Simulation summary

Task: estimate the DFT-r2SCAN result for the point defect Va$_{Ge}$ (q = 0) (site 1 of 4) in ordered Sn$_{0.5}$Ge$_{0.5}$Se (#8) (48-atom simulation cell).
Answer: mean outward displacement of first-shell atoms from the defect site 0.216 Å and maximum host-atom displacement 0.486 Å